DFT results

Task: estimate the transition-state theory on ωB97M-V//r²SCAN+rVV10 result for the reaction Hf(NEtMe)4 → HfC12H32N4(H)* (in which the surface's O-H bond parts, with what it took from the surface in brackets; Hf(NEtMe)4 = tetrakis(ethylmethylamido)hafnium) at a full inhibitor layer of trimethoxy(propyl)silane (bound by Si(nPr)(OMe)3 + H* → SiC5H13O2* + CH4O; 2.5 per nm²), less one molecule per cell, on a-HfO$_{2}$ with a surface OH coverage of 6.7 per nm² (surface cell area 1.19 nm², p = 10 Pa) (remark: not checked against measurements; crowded by its periodic images; one patch of a glass that a learned potential made; the product can fall back, so it assumes a further step that takes 1 s; with estimated vibrations).
Answer: log₁₀ of the net reaction rate per surface site (s⁻¹) at 150 °C, side reactions ignored -7.4, log₁₀ of the net reaction rate per surface site (s⁻¹) at 250 °C, side reactions ignored -9.5 and log₁₀ of the net reaction rate per surface site (s⁻¹) at 350 °C, side reactions ignored -10.9